Computed values

With SevenNet-l3i5 (machine-learned potential), we obtain for ScAu2O4 [I4_1/a, tetragonal] an elastic constant C44 of 36.64 GPa, a Poisson's ratio (Hill average) of 0.361, a longitudinal speed of sound in a polycrystal of 4.706 km/s, a transverse speed of sound in a polycrystal of 2.194 km/s and an elastic Debye temperature of 318.9 K.
Calculations on Y2Pt5Si2 [P4/mmm, tetragonal] with GGA-PBEsol yield an elastic constant C44 of 90.41 GPa, a Poisson's ratio (Hill average) of 0.336, a longitudinal speed of sound in a polycrystal of 4.440 km/s, a transverse speed of sound in a polycrystal of 2.208 km/s and an elastic Debye temperature of 288.1 K.
With MACE-MPA-0 (machine-learned potential), we obtain for CsHfCl3 [P6_3/mmc, hexagonal] an elastic constant C44 of 11.08 GPa, a Poisson's ratio (Hill average) of 0.299, a longitudinal speed of sound in a polycrystal of 2.810 km/s, a transverse speed of sound in a polycrystal of 1.506 km/s and an elastic Debye temperature of 163.5 K.
Calculations on Mg5Be2Se3Te4 [R3m, rhombohedral] with PET-OMat-S+D3(BJ) (machine-learned potential) yield an elastic constant C44 of 9.55 GPa, a Poisson's ratio (Hill average) of 0.353, a longitudinal speed of sound in a polycrystal of 4.118 km/s, a transverse speed of sound in a polycrystal of 1.963 km/s and an elastic Debye temperature of 220.2 K.